Computed values

| Formula | Symmetry | Theory | Result |
|---|---|---|---|
| NbV$_3$O$_{10}$ | #115 | r²SCAN+rVV10 | density 3.76 g/cm3; formation energy with respect to competing phases 91 meV/atom; atomisation energy per atom 6.08 eV/atom |
| Sc$_5$AsS$_4$ | #71 | r²SCAN+rVV10 | density 3.93 g/cm3; formation energy with respect to competing phases 12 meV/atom; atomisation energy per atom 5.68 eV/atom; total density of states (TDOS) at E$_F$ 0.47 per eV per atom |
| NiAs-type platinum monobismuthide | - | PBEsol | density 14.84 g/cm3; formation energy with respect to competing phases -60 meV/atom; total density of states (TDOS) at E$_F$ 0.46 per eV per atom |
| AgTiF$_6$ | #2 | r2SCAN | density 4.04 g/cm3; formation energy with respect to competing phases -6 meV/atom; atomisation energy per atom 4.37 eV/atom |
| Lu$_{16}$V$_{15}$SbO$_{64}$ | #119 | r2SCAN | density 6.35 g/cm3; formation energy with respect to competing phases 14 meV/atom; atomisation energy per atom 6.57 eV/atom |
| Zr5BN4 | C2/m | r2SCAN | density 6.92 g/cm3; formation energy with respect to competing phases 33 meV/atom; atomisation energy per atom 7.09 eV/atom; total density of states (TDOS) at E$_F$ 0.25 per eV per atom |
| ScCu4Al | Cmmm | r2SCAN | density 6.38 g/cm3; formation energy with respect to competing phases 29 meV/atom; atomisation energy per atom 4.15 eV/atom; total density of states (TDOS) at E$_F$ 0.50 per eV per atom |
| Bi$_6$MoO$_{12}$ | #148 | r2SCAN | density 8.75 g/cm3; formation energy with respect to competing phases 31 meV/atom; atomisation energy per atom 4.29 eV/atom |